{"compound": "SnNiCo₂", "space_group": "#216", "method": "LDA", "formation energy from the elements [eV per atom]": 0.02}
{"compound": "SnNiCsF₇", "space_group": "#63", "method": "PBE+U", "formation energy from the elements [eV per atom]": -2.72}
{"compound": "Nb₅TaN₆", "space_group": "#187", "method": "r²SCAN", "remark": "doubtful: it includes the strain energy of another functional's geometry", "formation energy from the elements [eV per atom]": -1.31}
{"compound": "ordered Co₂Hf₀.₅Zr₀.₅Si₂", "space_group": "#12", "method": "rSCAN", "remark": "doubtful: it includes the strain energy of another functional's geometry", "formation energy from the elements [eV per atom]": -0.75}
{"compound": "ordered PbHf₀.₅Ti₀.₅O₃", "space_group": "#25", "method": "WC", "remark": "doubtful: it includes the strain energy of another functional's geometry", "formation energy from the elements [eV per atom]": -2.45}
{"compound": "InScO3", "space_group": "C2/m", "method": "r²SCAN", "formation energy from the elements [eV per atom]": -2.79}
{"compound": "Al₄Pt₁₃Gd₆", "space_group": "#229", "method": "PBE+U", "formation energy from the elements [eV per atom]": -1.15}
{"compound": "PdHfSi", "space_group": "#62", "method": "PET-OMat-S (machine-learned potential)", "formation energy from the elements [eV per atom]": -0.94}
{"compound": "CoRh", "space_group": "#164", "method": "GGA-PBE", "formation energy from the elements [eV per atom]": 0.07}
{"compound": "In₂AlGa₃N₆", "space_group": "#157", "method": "PET-OMat-S+D3(BJ) (machine-learned potential)", "formation energy from the elements [eV per atom]": -0.55}
{"compound": "In2AlSbAs2", "space_group": "Imm2", "method": "r2SCAN+D3(BJ)-ATM+SOC", "remark": "doubtful: it includes the strain energy of another functional's geometry", "formation energy from the elements [eV per atom]": -0.33}
{"compound": "NbCrTe₂O₁₀", "space_group": "#75", "method": "GGA-PBEsol", "formation energy from the elements [eV per atom]": -1.50}
{"compound": "PtPdFe₂", "space_group": "#156", "method": "PET-OMat-S (machine-learned potential)", "formation energy from the elements [eV per atom]": -0.03}
{"compound": "Ga₃InSc₂N₆", "space_group": "#8", "method": "GGA-PBE", "formation energy from the elements [eV per atom]": -0.52}
{"compound": "MgCu2-type Zn₂Zr", "method": "GGA-PBEsol", "formation energy from the elements [eV per atom]": -0.31, "expt.": "formation enthalpy = -0.512 eV/atom (298 K)"}
{"compound": "TiN", "space_group": "P-6m2", "method": "PET-OMat-S (machine-learned potential)", "formation energy from the elements [eV per atom]": -1.47, "expt.": "TiN (rock-salt (B1), Fm-3m): formation enthalpy = -338 kJ/mol (293 K)"}